Calculated properties

Formula	Space group	Case	Functional	Remark	Result
Cs2LiPO4	Cmc2_1	Li-site Na, 1 in every 4 substituted	AM05	doubtful: it includes the strain energy of another functional's geometry	energy of substitution 0.9 eV
Ca2GaAl2	C2/m	(010) surface, 4.5 Å film	DFT-LDA	doubtful: it includes the strain energy of another functional's geometry	surface formation energy 1.0 J/m^2
(110)-oriented intermetallic PtAg surface	P4/nmm	3.9 Å thin film	r2SCAN+SOC	doubtful	average DOS within approximately ±0.2 eV of the Fermi level 0.966 states/eV per atom
intermetallic Mg3Zr	P4/mmm	-	MN12-SX	-	average DOS within approximately ±0.4 eV of the Fermi level 0.530 states/eV per atom
Ba3Mg2As4 (barium magnesium arsenide)	C2/m	(010) face, 9.1 Å thin film	DFT (PBEsol)	-	surface formation energy 0.8 J/m^2
HfNi4Al3	R-3m	neutral Ni-on-Hf antisite, 32-atom cell, from the pure elements	HSE06 hybrid DFT	doubtful: it includes the strain energy of another functional's geometry	energy of formation 1.1 eV
(010)-oriented intermetallic MgLa2Pt2Al3 surface	Cm	6.5 Å thin film	DFT (PBEsol)	-	computed bandgap 0.0 eV
Li2TeI6	R-3	freestanding sheet, 2 layers thick	PBEsol+D3(BJ)	-	hole effective mass (harmonic mean over directions) 2.698 mₑ
(100)-oriented intermetallic Pt5Au4 surface	I4/mmm	8.5 Å thin film	r2SCAN meta-GGA	-	computed bandgap 0.0 eV
PbSnS2 (lead tin sulfide)	P-1	neutral Sn-site vacancy, 32-atom supercell, referenced to the pure elements	vdW-DF-cx	doubtful: it includes the strain energy of another functional's geometry	energy of formation 2.0 eV
CsRbSb2S4	C2	(100) surface, 11.8 Å film	HSEsol	doubtful: it includes the strain energy of another functional's geometry	surface formation energy 0.2 J/m^2
La8Sb4AsS3	C2/m	-	MACE-MPA-0 (machine-learned potential)	-	bulk modulus K 59 GPa
intermetallic SrMg2Pt	R3m	Pt-site Ir, 1 in every 8 substituted	HSE06 hybrid DFT	-	average DOS within approximately ±0.4 eV of the Fermi level 0.488 states/eV per atom
HfZrAsP	P-3m1	Ta substituting for Hf, 1 in 8	r2SCAN+SOC	doubtful: it includes the strain energy of another functional's geometry	energy of substitution 1.5 eV
Ca2LaZn2Ga2	R-3m	-	SG4	doubtful: it includes the strain energy of another functional's geometry	E_f -0.4 eV atom⁻¹
VOF	P41212	neutral V vacancy, 24-atom cell	r2SCAN meta-GGA	-	net spin magnetisation per cell 11 μ_B; maximum local spin moment 1.589 μ_B
PtV2Te6	-	neutral Te vacancy (next to 1 Pt and 2 V) in a sheet, 27-atom cell	r2SCAN meta-GGA	-	workfunction 4.9 eV
SrCaTi2N4 (strontium calcium titanium nitride)	P4mm	neutral Sr interstitial, 32-atom supercell, referenced to the pure elements	SevenNet-l3i5 (machine-learned potential)	-	energy of formation 2.8 eV
U2Ir2Sn	P4/mbm	-	MS0	-	computed bandgap 0.0 eV
Sr4Cu4SbAs3	I4mm	-	SevenNet-l3i5 (machine-learned potential)	-	E_f -0.7 eV atom⁻¹
ZrSc7Si	Fmm2	-	optB88-vdW	-	average DOS within approximately ±0.4 eV of the Fermi level 1.520 states/eV per atom
MgPt2In	P4/mmm	Fe substituting for Pt, 1 in 16	DFT (PBEsol)	-	average DOS within approximately ±0.4 eV of the Fermi level 0.337 states/eV per atom; spin polarization near the Fermi level -13.46 %; net spin magnetisation per cell 1.723 μ_B; maximum local spin moment 2.200 μ_B
Ti3V2C5 (titanium vanadium carbide)	-	(010) slab, ~8 Å thick, outermost Ti replaced by Cr	HSE06 hybrid DFT	-	average DOS within approximately ±0.2 eV of the Fermi level 0.219 states/eV per atom; spin polarization near the Fermi level 34.09 %
VMo4	C2/m	(001) surface, 10.7 Å film	WC	doubtful: it includes the strain energy of another functional's geometry	surface formation energy 3.4 J/m^2